First-principles data

When NiAs-type IrTe (compare: mixture) is calculated with RPBE against the same mixture, the RPBE reaction energy for formation from the competing phases is 313 meV atom⁻¹.

When the Mg-Cu-Sn compound MgCuSn (F-43m, cubic) (compare: mixture) is calculated with RPBE against the same mixture, the RPBE reaction energy for formation from the competing phases is -36 meV atom⁻¹.